HfSeTe, 2D sheet, 2L, parallel, top-layer Te over bottom-layer Hf | LDA | DOS within ~0.2 eV of E_F 0.233 states/eV per atom